Computed values

According to r²SCAN+U+rVV10, InTi2Br8 [C2/m, #12] has an effective mass of holes at 19° to the c-axis of 1.0 m₀, a hole effective mass at 19° from the normal to the bc plane of 7.9 m₀ and a hole effective mass along [010] of 8.5 m₀.
According to DFT (r2SCAN), barium titanate [C2/c, #15] has an effective mass of holes at 2° to the c-axis of 0.90 m₀, a hole effective mass along [010] of 7.8 m₀ and a hole effective mass at 2° from the normal to the bc plane of 13 m₀.
At the DFT (r2SCAN) level, SnP2O7 [P21/c] shows a hole mass 15° off [101] of 5.6 m₀, a hole effective mass along [010] of 7.2 m₀ and a hole mass 12° off [10−1] of 10 m₀.
At the r²SCAN+rVV10 level, Ba6SbAs2P [P2_1/c, #14] shows a hole effective mass along [010] of 2.0 m₀, an a-axis hole effective mass of 2.2 m₀ and a hole effective mass perpendicular to the ab plane of 7.7 m₀.
According to DFT (r2SCAN), K2NaSbF6 [P21/c] has a hole effective mass along [010] of 6.4 m₀, an effective mass of holes at 13° to the c-axis of 8.1 m₀ and a hole effective mass at 13° from the normal to the bc plane of 9.7 m₀.
According to DFT (r2SCAN), Gd3Al4CmO12 [Pm] has a valence-band hole effective mass at an angle of 5° to a of 2.3 m₀, a mh* (5° from c*) of 15 m₀ and a hole effective mass along [010] of 26 m₀.
At the DFT (r2SCAN) level, CeGdO2Te [I4mm, #107] shows an ab-plane hole mass of 43 m₀ and a hole eff. mass (c direction) of 14 m₀.
At the r²SCAN+rVV10 level, Rb2KIrCl6 [P-3m1, #164] shows an ab-plane hole mass of 4.7 m₀.
According to DFT (r2SCAN), Hg3HfSe2F6 [P-3m1, #164] has an ab-plane hole mass of 3.2 m₀ and a hole eff. mass (c direction) of 3.2 m₀.
According to DFT (r2SCAN), Na3MnH7 [Fmm2, #42] has a hole effective mass along [010] of 17 m₀ and a hole eff. mass (c direction) of 27 m₀.
According to DFT (r2SCAN), SrCrThN4 [P21/m] has a hole mass 2° off [101] of 1.4 m₀, a hole effective mass along [010] of 1.8 m₀ and a hole mass 10° off [10−1] of 30 m₀.
According to r²SCAN+rVV10, C38H28N2O8 [P-1] has a hole effective mass at 15° from the normal to the ac plane of 10 m₀ and a valence-band hole effective mass at an angle of 14° to a of 28 m₀.